We ran PBEsol on TaNb4C4 (I4/m) and found that its average volume per atom is 12.0 A^3/atom.
We ran r2SCAN on the (212) Ti2CrRh surface (P4/mmm) and found that its vacuum work function is 3.85 eV.
We ran r2SCAN on TlAg4Se3 (P4/mmm) and found that its magnetic moment is 0.00 Bohr magnetons per atom.
We ran r2SCAN on BiSc6O12 (R-3) (remark: the magnetic order is undecided) and found that its largest site-resolved magnetic moment is 0.10 μ_B, its net magnetization is 0.05 T, its magnitude of the spin polarization at the Fermi level is 87 % and its energy gain of the FM state over the most stable alternative spin configuration is 2 meV per magnetic atom.
We ran r2SCAN+rVV10 on Li2PdP2O7 (Imma) and found that its ρ is 3.38 g/cm^3, its energy relative to the most stable decomposition products is 14 meV/atom and its cohesive energy is 5.05 eV atom⁻¹.
When the (111) Sr2Cu3O5 surface (Cmmm) is calculated with r2SCAN, the Ead of O using r²SCAN is 1.50 eV.
When monazite-type strontium selenate is calculated with r2SCAN, the magnetic moment is 0.00 Bohr magnetons per atom.
We ran r2SCAN on Ga12Si36C36AsN11 (Cm) and found that its magnetic moment is 0.00 Bohr magnetons per atom.
We ran r2SCAN+U on the (101) CaFeO2 surface (P-421m) and found that its NH3 adsorption energy at a metal or metalloid cation site is -0.91 eV.
When rock-salt lead monoselenide is calculated with HSE06, the p-type Fermi surface complexity factor calculated with the HSE06 hybrid functional is 3.0, the smallest principal hole effective mass (HSE06) is 0.07 m₀, the largest eigenvalue of the HSE06 hole effective mass tensor is 0.07 m₀, the smallest HSE06 direct gap between the top two valence bands near the band edge is 1.58 eV, the assured valence-band Fermi surface complexity factor Nv*K* from HSE06 is 3.0 and the assured hole DOS mass mdh calculated with the HSE06 hybrid functional is 0.16 m₀.
When HfNbC2 (P4/mmm) is calculated with r2SCAN, the formation enthalpy is -0.86 eV atom⁻¹.
When the (112) surface of Re2FeGe (I-4m2) is calculated with r2SCAN (remark: on (112), N next to Fe and Re, H to Re), the adsorption energy ΔE_ads of NH3 dissociated into neighboring fragments, calculated with r2SCAN is -1.26 eV.
We ran r2SCAN on the (103) HfTi2N3 surface (Immm) (slab: large) and found that its adsorption energy of NH3 calculated with the r²SCAN functional is -0.93 eV.
We ran r2SCAN on MnNi15Al4 (P4/mmm) and found that its average volume per atom is 11.0 A^3/atom.
We ran r2SCAN+rVV10 on the (110) CuInSnS4 surface (P4122) and found that its surface energy σ is 0.61 J/m^2.
When the (110) surface of Ti4VGe3 (I4/mcm) is calculated with r2SCAN, the vacuum work function is 4.52 eV.
When ZnVO3 (C2/c) is calculated with r2SCAN+U, the ρ is 5.06 g/cm^3 and the energy relative to the most stable decomposition products is 29 meV/atom.
We ran r2SCAN on MgFe2O6 (P-31m) and found that its largest site-resolved magnetic moment is 2.20 μ_B, its net magnetization is 0.00 T and its energy gain of the FM state over the most stable alternative spin configuration is -24 meV per magnetic atom.
When the (100) pyrite-type iron ditelluride surface (slab: large) is calculated with r2SCAN, the Ead of O using r²SCAN is 1.43 eV.
When silicon ditelluride (SiTe2) (Fdd2) is calculated with r2SCAN+rVV10, the magnetic moment is 0.00 Bohr magnetons per atom.
When Ba6Sn2O (P21/c) is calculated with r2SCAN+rVV10, the formation enthalpy is -1.12 eV atom⁻¹.
We ran r2SCAN+rVV10 on the (130) Co2Ir surface (Cmcm) (no spin) and found that its surface energy σ is 3.07 J/m^2.
We ran HSE06 on K2CuNbSe4 (Fddd) and found that its computed direct band gap is 2.70 eV and its computed Eg (with SOC) is 2.49 eV.
We ran r2SCAN on Pd4Au3Zn (I4/mmm) and found that its ρ is 14.29 g/cm^3, its energy relative to the most stable decomposition products is 22 meV/atom, its cohesive energy is 3.73 eV atom⁻¹ and its electronic DOS g(EF) is 0.50 per eV per atom.
We ran r2SCAN+rVV10 on Sc6IrO12 (R-3) (remark: the magnetic order is undecided) and found that its magnetic moment is 0.16 Bohr magnetons per atom.
We ran r2SCAN+rVV10, against HSE06's band edges on Ni replacing Bi (Ni_Bi) in BiAsTe3 (P21/m) and found that its donor depth below Ec is 0.75 eV, its acceptor level above the VBM is 0.37 eV and its trap depth of the deepest defect level, relative to the nearest band edge is 0.37 eV.
We ran r2SCAN on the (010) Sr2Cu3Ge5 surface (Ibam) and found that its surface energy σ is 0.78 J/m^2.
When NaNi2In9 (P6/mmm) is calculated with r2SCAN+rVV10, the bulk elastic modulus is 55 GPa.
We ran r2SCAN+U+rVV10 on perovskite SmVO3 (remark: 4f moments left out) and found that its magnetic moment is 0.00 Bohr magnetons per atom.
We ran r2SCAN on Ti2InN MAX phase and found that its elongation of the Wulff polyhedron is 1.26, its equilibrium morphology flatness is 1, its relative area of the most exposed facet family in the Wulff construction is 42.8 %, its ⟨γ⟩_Wulff is 1.64 J/m^2, its 5 nm particle formation energy is -1.020 eV atom⁻¹ and its sphericity of the equilibrium crystal shape is 0.92.
When BaSr2I6 (C2/c) is calculated with HSE06, the computed direct band gap is 4.94 eV.
When a (100) slab of dinickel germanide (Ni2Ge) (Pnma) (no spin) is calculated with r2SCAN, the vacuum work function is 4.80 eV.